Simulation summary

Crystal & Symmetry & System & Functional & Remark & Result \\
\hline
TiP-type zirconium monoarsenide & - & (11-20) face, 5.7 Å film & r²SCAN & doubtful: it includes the strain energy of another functional's geometry & surface energy γ 1.53 J/m² \\
Ga3Al5P8 & No. 156 & Si_P center (next to 2 Al and 2 Ga), 1 in 16 & GGA-PBEsol & doubtful: the moment doesn't fit the electron count, so bands are partly filled on this k-mesh & total magnetic moment per cell 0.555 μ_B; largest on-site spin moment 0.081 μ_B \\
ZnIn2 & No. 140 & (101) face, 10.8 Å film & LDA & - & N(E) within ~0.2 eV of E_F 0.509 states/eV per atom \\
Sb4SSeTe4 & No. 1 & - & PBE+D3(BJ) & - & lattice parameter a 4.167 Å; unit cell dimension b 7.217 Å; c 9.972 Å \\
SiO2 (silicon dioxide) & No. 1 & Bi_Si center (site 3 of 4), 25% Bi & GGA-PBE & - & total magnetic moment per cell 1 μ_B; largest on-site spin moment 0.260 μ_B \\
Li2Zn2PAs & No. 160 & (11-20) face, 6.2 Å film & HSE & - & electron affinity 3.27 eV \\
Li3PS4 (lithium orthothiophosphate) & No. 121 & (100) face, 11.1 Å film & r2SCAN+rVV10 & - & ionization potential 5.99 eV \\
TaVRu2 & No. 123 & (110) face, 6.2 Å film & GGA-PBE & - & vacuum work function 4.39 eV \\